{"formula": "Lu3TlC", "sg": "Pm-3m", "xc": "HSE06 hybrid DFT", "D(E) averaged from about 0.4 eV below to about 0.4 eV above E_F [states/eV per atom]": 0.104}
{"formula": "La2Ir4AsP3", "sg": "P-4m2", "case": "Ga substituting for As, 1 in 4", "xc": "DFT (PBEsol)", "D(E) averaged from about 0.4 eV below to about 0.4 eV above E_F [states/eV per atom]": 0.479}
{"formula": "Mg3Au", "sg": "P63cm", "case": "In substituting for Au, 1 in 6", "xc": "DFT-LDA", "D(E) averaged from about 0.4 eV below to about 0.4 eV above E_F [states/eV per atom]": 0.276}
{"formula": "Fe2CoPt7Ni4", "sg": "P4mm", "case": "Cu substituting for Ni (site 3 of 4), 25% Cu", "xc": "r2SCAN meta-GGA", "D(E) averaged from about 0.4 eV below to about 0.4 eV above E_F [states/eV per atom]": 0.835, "DOS spin polarization near E_F [%]": -55.60, "M_tot per cell [μ_B]": 13.57, "highest spin moment of any atom [μ_B]": 3.283}
{"formula": "Ba2Zn4InGe3", "sg": "P-4m2", "xc": "r2SCAN+SOC", "D(E) averaged from about 0.4 eV below to about 0.4 eV above E_F [states/eV per atom]": 0.259}
{"formula": "Zr4NiSi4", "sg": "C2/m", "case": "neutral Si vacancy (10-fold site), 27-atom cell", "xc": "HISS", "remark": "doubtful: the average over energy may be far from the value at the Fermi level itself, and can even change the other way", "D(E) averaged from about 0.4 eV below to about 0.4 eV above E_F [states/eV per atom]": 0.378}
{"formula": "Au2Sn2Sb", "sg": "Cmc21", "xc": "DFT-LDA", "D(E) averaged from about 0.4 eV below to about 0.4 eV above E_F [states/eV per atom]": 0.403}
{"formula": "SrLaNiO4", "sg": "I4mm", "xc": "r2SCAN meta-GGA", "D(E) averaged from about 0.4 eV below to about 0.4 eV above E_F [states/eV per atom]": 0.119, "DOS spin polarization near E_F [%]": 93.02, "highest spin moment of any atom [μ_B]": 1.012}
{"formula": "Ba8Pd3P", "sg": "R-3m", "xc": "HSEsol", "D(E) averaged from about 0.4 eV below to about 0.4 eV above E_F [states/eV per atom]": 0.647}
{"formula": "TaMo3Se7Te", "sg": "Cm", "case": "neutral Se vacancy (site 3 of 7), 24-atom cell", "xc": "rVV10", "remark": "doubtful: it relaxed to a cell whose proportions differ from the given one's by over 8%", "D(E) averaged from about 0.4 eV below to about 0.4 eV above E_F [states/eV per atom]": 0.303}
{"formula": "Ni3CuS8", "sg": "R-3", "case": "neutral S vacancy (next to 3 Ni and 1 S), 24-atom cell", "xc": "r2SCAN meta-GGA", "D(E) averaged from about 0.4 eV below to about 0.4 eV above E_F [states/eV per atom]": 0.568}
{"formula": "orthorhombic PtSi", "sg": "Pnma", "xc": "rev-vdW-DF2", "D(E) averaged from about 0.4 eV below to about 0.4 eV above E_F [states/eV per atom]": 0.244}
{"formula": "HfZrTaNbSn2", "sg": "C2", "xc": "r2SCAN+D3(BJ)-ATM", "D(E) averaged from about 0.4 eV below to about 0.4 eV above E_F [states/eV per atom]": 0.510, "ΔH_mix relative to HfZrNb2Sn2 (I4mm) and HfZrTa2Sn2 (I4mm) [meV per atom]": 0.231}
{"formula": "Pd5SnTe2", "case": "neutral antisite Pd on the Sn sublattice in a sheet, 32-atom cell", "xc": "rev-vdW-DF2", "D(E) averaged from about 0.4 eV below to about 0.4 eV above E_F [states/eV per atom]": 0.574}
{"formula": "Pt4SSe4Te3", "sg": "Cm", "xc": "HSE06 hybrid DFT", "D(E) averaged from about 0.4 eV below to about 0.4 eV above E_F [states/eV per atom]": 0.182}
{"formula": "PtPd2Ni5Ge8", "sg": "Pm", "case": "Ru substituting for Pd (next to 6 Ge, 2 Ni and 2 Pt), 1 in 4", "xc": "HSE06 hybrid DFT", "D(E) averaged from about 0.4 eV below to about 0.4 eV above E_F [states/eV per atom]": 0.221}
{"formula": "Mg4AuCu", "sg": "I422", "xc": "DFT-LDA", "D(E) averaged from about 0.4 eV below to about 0.4 eV above E_F [states/eV per atom]": 0.363}
{"formula": "Rh4CoAl5", "sg": "P4/mmm", "case": "Ni substituting for Co, 1 in 4", "xc": "r2SCAN meta-GGA", "D(E) averaged from about 0.4 eV below to about 0.4 eV above E_F [states/eV per atom]": 0.263, "DOS spin polarization near E_F [%]": 19.53, "highest spin moment of any atom [μ_B]": 1.034}
{"formula": "ZrCl", "case": "neutral Cl vacancy in a sheet, 36-atom cell", "xc": "SOGGA", "D(E) averaged from about 0.4 eV below to about 0.4 eV above E_F [states/eV per atom]": 0.516}
{"formula": "Pt2Zn3Sn2", "sg": "P63/mmc", "case": "neutral Pt vacancy (11-fold site), 42-atom cell", "xc": "r2SCAN meta-GGA", "D(E) averaged from about 0.4 eV below to about 0.4 eV above E_F [states/eV per atom]": 0.266}
{"formula": "BaPd6Ge4", "sg": "P-6m2", "xc": "DFT-LDA", "D(E) averaged from about 0.4 eV below to about 0.4 eV above E_F [states/eV per atom]": 0.438}
{"formula": "Rh4Ge3Si", "sg": "Pm", "case": "Pb substituting for Ge (site 3 of 3), 1 in 12", "xc": "r2SCAN+SOC", "D(E) averaged from about 0.4 eV below to about 0.4 eV above E_F [states/eV per atom]": 0.419}
{"formula": "Fe8Al7Pt", "sg": "Fd-3m", "case": "far pair", "xc": "r2SCAN meta-GGA", "D(E) averaged from about 0.4 eV below to about 0.4 eV above E_F [states/eV per atom]": 0.904, "DOS spin polarization near E_F [%]": -62.27, "M_tot per cell [μ_B]": 32.78, "highest spin moment of any atom [μ_B]": 2.283}
{"formula": "Sn2Ge3C", "sg": "Cm", "case": "Ga substituting for Ge (next to 1 Ge and 3 Sn), 1 in 18", "xc": "r2SCAN+SOC", "D(E) averaged from about 0.4 eV below to about 0.4 eV above E_F [states/eV per atom]": 0.089}
{"formula": "NiCuAl2", "sg": "Fm-3m", "case": "Au substituting for Cu, 1 in 8", "xc": "SG4", "D(E) averaged from about 0.4 eV below to about 0.4 eV above E_F [states/eV per atom]": 0.238}
{"formula": "Pt5NiAl9", "sg": "P3m1", "case": "neutral antisite Ni on the Al sublattice (site 3 of 9), 45-atom cell", "xc": "r2SCAN meta-GGA", "D(E) averaged from about 0.4 eV below to about 0.4 eV above E_F [states/eV per atom]": 0.248}
{"formula": "YPd5Al2", "sg": "Fmmm", "xc": "HSE06 hybrid DFT", "remark": "doubtful", "D(E) averaged from about 0.4 eV below to about 0.4 eV above E_F [states/eV per atom]": 0.206}
{"formula": "Rh3Zn", "sg": "P63/mmc", "case": "neutral H interstitial, 24-atom cell", "xc": "HSE06 hybrid DFT", "D(E) averaged from about 0.4 eV below to about 0.4 eV above E_F [states/eV per atom]": 0.564}
{"formula": "Sc6ZrS8", "sg": "Fm-3m", "case": "Se substituting for S (6-fold site), 1 in 32", "xc": "HSE06 hybrid DFT", "D(E) averaged from about 0.4 eV below to about 0.4 eV above E_F [states/eV per atom]": 0.410}
{"formula": "YB2C2", "sg": "I4/mcm", "case": "Ta substituting for Y, 1 in 8", "xc": "BEEF-vdW", "D(E) averaged from about 0.4 eV below to about 0.4 eV above E_F [states/eV per atom]": 0.170}
{"formula": "Sc2Ni5Cu5", "sg": "Pmmm", "case": "Ti substituting for Sc (next to 10 Cu and 8 Ni), 1 in 4", "xc": "r2SCAN meta-GGA", "D(E) averaged from about 0.4 eV below to about 0.4 eV above E_F [states/eV per atom]": 0.784}
{"formula": "Ti6Al2P", "sg": "P-62m", "case": "neutral antisite Al on the Ti sublattice (14-fold site), 54-atom cell", "xc": "HSE06 hybrid DFT", "D(E) averaged from about 0.4 eV below to about 0.4 eV above E_F [states/eV per atom]": 0.543}